Calculated properties

| Crystal | Space group | System | Functional | Remark | net spin moment [Bohr magnetons per atom] |
|---|---|---|---|---|---|
| Ir2CoPt | P4mm | (110)-oriented surface, 5.7 Å thick | vdW-DF2 | doubtful | 0.3 |
| Fe3Pt2Pd | - | (101) slab, film thickness ca. 10 Å, Miller indices {301} in the underlying tetragonal lattice, Ag substitution at the outermost Pt positions | DFT (LDA) | - | 1.6 |
| Mo3MnGa2C2 | P3m1 | (11-20)-oriented surface, 4.5 Å thick | DFT (r2SCAN) | - | 0.5 |
| Nb5WMn4 | P4/mmm | (110) surface, 6.5 Å film | DFT-PBEsol | - | 0.4 |
| MnTe2 | P-3m1 | sheet, 1 layer | hybrid DFT (HSE06) | - | 1.0 |
| Pt4NiCu5 | - | (100) film, about 13 Å thick (on the ordered crystal's own axes), with Ru for the outermost Cu | hybrid DFT (HSE06) | - | 0.5 |
| VAlO3 | P2_1/m | - | PBEsol+U | not the ground state | 0.4 |
| La2RuAlO6 | R-3 | (11-20) surface, 5.5 Å film | DFT-PBEsol | - | 0.3 |